Al (space group Fm-3m), under uniaxial compression along [111], all other stress components relaxed | r2SCAN meta-GGA | distance between the Al-Al neighbours that the load stretches most (at 0% compressive strain) 2.820 Å | distance between the Al-Al neighbours that the load stretches most (at 0.8% compressive strain) 2.827 Å | distance between the Al-Al neighbours that the load stretches most (at 2% compressive strain) 2.837 Å | distance between the Al-Al neighbours that the load stretches most (at 4% compressive strain) 2.857 Å | distance between the Al-Al neighbours that the load stretches most (at 6% compressive strain) 2.881 Å | distance between the Al-Al neighbours that the load stretches most (at 8% compressive strain) 2.906 Å
amorphous InGaZnO4 of low density (5.53 g/cm³), In atom (neighbours O at 2.06, 2.07, 2.11 and 2.38 Å; H at 1.99 Å; nearest metal Zn at 3.21 Å; 1.99 Å from the defect) at interstitial H (charge -1; as H on metal; nearest metals In at 2.0 Å, In at 2.0 Å, Zn at 2.4 Å, Zn at 2.9 Å and In at 3.1 Å) | r2SCAN meta-GGA (remark: such values missed their lab check, which had only other elements; a learned potential made the glass; usually not the lowest form at this charge) | quadrupole coupling C_Q of ¹¹⁵In -257 MHz | field-gradient asymmetry η 0.73